With HSE06, we obtain for a bismuth substitutional on arsenic in CdAs2 [I4_122, #98] (1 of 16 replaced) (remark: doubtful: it includes the strain energy of another functional's geometry) a ΔE_sub of 0.52 eV. Calculations on the (110) surface of MgY2Au [P4/mmm] (10.4 Å film) with AM05 yield a near-Fermi-level density of states (DOS, window half-width ≈ 0.2 eV) of 0.977 states/eV per atom. Calculations on a TiFeSi(0 1 0) slab [Pnma, #62] (film 9.7 angstroms in thickness) with PBEsol yield an electron work function of 4.70 eV. With PBEsol, we obtain for a neutral interstitial hydrogen atom in Co7Pd [P-6m2, #187] (simulation box of 24 atoms) a maximum host-atom displacement of 0.061 angstrom. With optB88-vdW, we obtain for a Ba4Mg5Y(1 1 0) slab [P4/mmm, #123] (film 11.6 angstroms in thickness) a near-Fermi-level density of states (DOS, window half-width ≈ 0.2 eV) of 1.002 states/eV per atom. Calculations on ordered In0.8Ga0.2N [Imm2, #44] with PBEsol yield a lowest Γ-point phonon frequency excluding acoustic modes (imaginary reported as negative) of 75.88 cm^-1. Calculations on the (100) surface of ferruccite (NaBF4) [Cmcm] (6.8 Å film) with r2SCAN+D4 (remark: doubtful: it includes the strain energy of another functional's geometry) yield a surface energy γ of 0.20 J m-2. Calculations on a molybdenum substitutional on tungsten in WMn2Si [Fm-3m, #225] (1 of 8 replaced) with HSE06 yield a near-Fermi-level density of states (DOS, window half-width ≈ 0.4 eV) of 0.230 states/eV per atom.